LDA gives a sheet of MoSTe (R3m, No. 160) (2 monolayers) (remark: doubtful) an ionization energy of 6.1 eV.
PBE predicts that the (10$\bar{1}$0) surface plane of breithauptite (NiSb) (thickness t = 6.9 Å) has a DOS within ~0.2 eV of E$_F$ of 0.915 states/eV per atom.
rVV10 gives a sheet of 3R-MoSe$_2$ (R3m, No. 160) (4 monolayers) a cleaving energy of 0.5 J/m^2.
PBE gives the (1 0 0) surface plane of RuPdGe$_2$ (P2$_1$, No. 4) (thickness t = 14.7 Å) an avg. NN distance r$_{NN}$ of 2.525 Å, a film thickness t from the outermost nuclear positions of 12.93 Å and a minimum atomic pair distance r$_{min}$ of 2.490 Å.
PBEsol predicts that the (11-20) surface of Al2PSb (P3m1) (6.1 Å film) has a γ$_{surf}$ of 0.6 J/m^2.
PET-MAD-S 1.6 (machine-learned potential) predicts that TaNbN (P4/nmm) has a bulk modulus of 244 GPa.
PBEsol predicts that the (11$\bar{2}$0) surface plane of YAlInN$_3$ (P3m1, No. 156) (thickness t = 4.8 Å) has an ionization energy of 3.8 eV.
HSE06 gives a neutral O interstitial in Mo2SeTe3 (P-3m1) (36-atom cell) a calculated largest energy gap near the Fermi level of 0.571 eV and a calculated E$_{gap}$ (HOMO-LUMO) of 0.571 eV.